According to optB88-vdW, a calcium substitutional on magnesium in cubic MgRh2 (Fd-3m) (site fraction 1/8) (remark: doubtful: it includes the strain energy of another functional's geometry) has a ΔE_sub of -0.97 eV.
At the DFT-LDA level, Fe substituting for Cu in CoCuSn4 (P4/mmm) (1 in 4) (remark: doubtful: it includes the strain energy of another functional's geometry) shows a ΔE_sub of -0.12 eV.
According to r2SCAN meta-GGA, a tin substitutional on germanium in orthorhombic BaAu2GeTe4 (I222) (site fraction 1/4) has a ΔE_sub of -0.32 eV.
At the DFT-LDA level, a boron substitutional on carbon (site 2 of 5) in orthorhombic Si8C7Ge (Pmm2) (site fraction 1/14) (remark: doubtful: it includes the strain energy of another functional's geometry) shows a ΔE_sub of 0.27 eV.
According to r2SCAN meta-GGA, a silicon substitutional on copper in infinite-layer SrCuO2 (P4/mmm) (site fraction 1/8) has a ΔE_sub of -5.20 eV.
According to PET-MAD-S 1.6 (machine-learned potential), B substituting for P in ScZr2P (Cmcm) (1 in 6) has a ΔE_sub of 2.71 eV.
According to DFT (PBEsol), a nickel substitutional on niobium in triclinic Nb2O5 (P-1) (site fraction 1/8) (remark: doubtful: it relaxed to a cell whose proportions differ from the given one's by over 8%) has a ΔE_sub of 10.13 eV.
At the DFT (PBEsol) level, an antimony substitutional on silicon in monoclinic Sc2AlSi2 (C2/m) (site fraction 1/12) shows a ΔE_sub of 0.72 eV.
At the r2SCAN meta-GGA level, a lead substitutional on magnesium (4-fold site) in trigonal Mg2Ge (P31m) (site fraction 1/18) shows a ΔE_sub of 1.67 eV.
According to rVV10, In substituting for Ru in Ru2Al3 (I4/mmm) (1 in 10) (remark: doubtful: it includes the strain energy of another functional's geometry) has a ΔE_sub of 2.68 eV.
According to r2SCAN meta-GGA, Zn substituting for Pt in Fe4Pt (I4/m) (1 in 5) has a ΔE_sub of 0.76 eV.
According to BLYP, a phosphorus substitutional on oxygen (site 2 of 3) in monoclinic Ru2O5 (C2/c) (site fraction 1/20) (remark: doubtful: it includes the strain energy of another functional's geometry) has a ΔE_sub of 0.19 eV.
According to MACE-MPA-0 (machine-learned potential), an iron substitutional on aluminum in cubic RuCu3Al8 (Pm-3m) (site fraction 1/32) has a ΔE_sub of 1.46 eV.
According to DFT (PBEsol), a bismuth substitutional on sulfur (site 2 of 6) in monoclinic Mg3Cd4S6Se (Cm) (site fraction 1/12) (remark: doubtful: it relaxed to a cell whose proportions differ from the given one's by over 8%) has a ΔE_sub of 3.92 eV.
At the PET-MAD-S 1.6 (machine-learned potential) level, a bromine substitutional on sulfur (site 2 of 2) in monoclinic ordered CdS0.75Se0.25 (C2/m) (site fraction 1/12) shows a ΔE_sub of -0.61 eV.
At the MACE-MPA-0 (machine-learned potential) level, a gold substitutional on nickel (site 4 of 4) in tetragonal Ni9Sn2Sb (P4/mmm) (site fraction 1/36) shows a ΔE_sub of 0.83 eV.
At the DFT (PBEsol) level, a cadmium substitutional on palladium (site 1 of 5) in tetragonal MgPd14Sb (P4/mmm) (site fraction 1/28) shows a ΔE_sub of -0.96 eV.
At the PET-OMat-S (machine-learned potential) level, a copper substitutional on chromium in hexagonal TaCrB4 (P6/mmm) (site fraction 1/4) shows a ΔE_sub of 2.11 eV.
According to PET-OMAD-S (machine-learned potential), a boron substitutional on carbon (next to 3 Ti and 3 Zr) in rhombohedral Zr2Ti2VC5 (R-3m) (site fraction 1/20) has a ΔE_sub of 1.22 eV.
According to r2SCAN+D3(BJ)-ATM, a carbon substitutional on zinc in stannite Cu2ZnGeS4 (I-42m) (site fraction 1/5) has a ΔE_sub of 6.79 eV.
According to r2SCAN+rVV10, a silver substitutional on copper in cubic ScCu4In (F-43m) (site fraction 1/16) has a ΔE_sub of 0.50 eV.
At the HSE06 hybrid DFT level, a niobium substitutional on zirconium (16-fold site) in monoclinic Zr2CoGa (P21/m) (site fraction 1/16) (remark: doubtful: it includes the strain energy of another functional's geometry) shows a ΔE_sub of 0.69 eV.
According to AM05, a gold substitutional on platinum in monoclinic Pt4Cu3Al (C2/m) (site fraction 1/16) (remark: doubtful: it includes the strain energy of another functional's geometry) has a ΔE_sub of 0.39 eV.
At the r2SCAN meta-GGA level, Ir substituting for Hg in zinc-blende HgSe (F-43m) (1 in 16) shows a ΔE_sub of 2.00 eV.